{"compound": "PtKRbI6", "space_group": "F-43m, cubic", "system": "uniaxial [111] strain of +1.5%, laterally clamped", "method": "PBEsol", "remark": "doubtful: the gap is so narrow that the bands may be inverted", "conduction-band effective mass [m0]": 0.29}
{"compound": "Na2Bi2Te3Se", "space_group": "Imm2", "method": "LDA", "conduction-band effective mass [m0]": 0.09}
{"compound": "NbAlLu4O10", "space_group": "Cc, monoclinic", "system": "-3.6% (100) biaxial strain", "method": "r²SCAN", "remark": "doubtful", "conduction-band effective mass [m0]": 4.64}
{"compound": "AuSbMo2O8", "space_group": "P2", "method": "LDA", "conduction-band effective mass [m0]": 1.23}
{"compound": "SnSi5C6", "space_group": "P3m1, trigonal", "method": "GFN1-xTB (tight binding)", "conduction-band effective mass [m0]": 0.84}
{"compound": "Sn2GeSiO8", "space_group": "Pmmm", "method": "rSCAN", "conduction-band effective mass [m0]": 0.25}
{"compound": "In2PAs", "space_group": "P-4m2", "system": "at 4 GPa", "method": "PBE", "remark": "doubtful: the gap is so narrow that the bands may be inverted", "conduction-band effective mass [m0]": 0.02}
{"compound": "titanium(IV) oxide (TiO2)", "space_group": "P4_2/nmc, tetragonal", "system": "with the lattice vectors of HfO2", "method": "r²SCAN", "conduction-band effective mass [m0]": 0.77, "measured": "unstrained TiO2 (anatase, I41/amd): electron mass 1 m_e (approximate)"}
{"compound": "Ga2Al3P2As3", "space_group": "Imm2", "method": "revPBE+D3(BJ)", "conduction-band effective mass [m0]": 0.24}
{"compound": "Na2TeO3", "space_group": "Pma2", "method": "PBE", "conduction-band effective mass [m0]": 0.98}
{"compound": "GeSi3O8", "space_group": "P-4m2, tetragonal", "method": "revPBE+D3", "conduction-band effective mass [m0]": 1.08}
{"compound": "Sn2ZrHfS8", "space_group": "P3m1, trigonal", "method": "GLLB-SC", "conduction-band effective mass [m0]": 0.65}